{"formula": "Ta3Rh5", "sg": "Cmmm", "xc": "r2SCAN", "plasma frequency [eV]": 4.12, "rms Fermi velocity [×10⁵ m/s]": 3.89, "resistivity times mean free path [×10⁻¹⁶ Ω m²]": 12.3, "lowest plasma frequency [eV]": 3.48, "highest plasma frequency [eV]": 4.49, "resistivity times mean free path along best axis [×10⁻¹⁶ Ω m²]": 10.3}
{"formula": "BaCeN2", "sg": "P63/mmc", "xc": "HSE06", "theoretical band gap [eV]": 1.51}
{"formula": "ordered BeBr1.5Cl0.5", "sg": "Cm", "xc": "r2SCAN+rVV10 shifted to the HSE06 gap", "refractive index at long wavelengths": 1.76, "electronic permittivity": 3.08, "refractive index at 589 nm": 1.78, "birefringence at long wavelengths": 0.062, "birefringence at 589 nm": 0.066, "Abbe number": 46}
{"formula": "Cu3Mn(PO4)4", "sg": "Pm", "xc": "r2SCAN+U", "volume [Å³/atom]": 10.7}
{"formula": "CdTe", "sg": "Pbca", "xc": "r2SCAN", "r2SCAN gap without the coupling [eV]": 1.35, "lab value": "CdTe (zinc blende, F-43m): band gap 1.5 eV"}
{"formula": "Ba6Sb2AsN", "sg": "P21/c", "xc": "r2SCAN + SOC", "valence spin splitting [meV]": 0.00, "valence spin splitting coefficient α [eV Å]": 0.00, "conduction spin splitting [meV]": 0.00, "conduction spin splitting coefficient α [eV Å]": 0.00}
{"formula": "Ce6TaO12", "sg": "R-3", "xc": "r2SCAN+U", "magnetisation [T]": 0.20, "spin polarisation at Fermi level [%]": 100}
{"formula": "FeAsP", "sg": "P21/c", "xc": "r2SCAN", "distance to the next valence band [eV]": 0.00}
{"formula": "Mg2Ag2Au3", "sg": "C2/m", "xc": "r2SCAN", "states at Fermi level with spin-orbit coupling [per eV per atom]": 0.24}
{"formula": "Ca2Ni2Rh3B4", "sg": "Fmmm", "xc": "r2SCAN", "shear modulus [GPa]": 61.6, "Young's modulus [GPa]": 165, "Poisson ratio": 0.34, "density [g/cm³]": 6.37, "hydrostatic bulk modulus [GPa]": 167, "universal anisotropy index": 0.88}
{"formula": "FeRhF6", "sg": "P-31c", "xc": "HSE06", "theoretical least direct gap [eV]": 3.25}
{"formula": "K2CeScSe4", "sg": "P2/m", "xc": "r2SCAN+rVV10", "volume [Å³/atom]": 28.5}